Task: estimate the r²SCAN result for Hf₂Ni (space group I4/mcm).
Answer: D(E) averaged from about 0.2 eV below to about 0.2 eV above E_F 0.800 states/eV per atom, isotropically averaged Drude plasma energy 1.990 eV, intraband plasma energy for polarisation parallel to the basal plane 1.875 eV, ħω_p,c 2.203 eV, direction-averaged ρλ 31.25 10⁻¹⁶ Ω m² and in-plane ρ_0 × λ (⊥ c) 34.79 10⁻¹⁶ Ω m²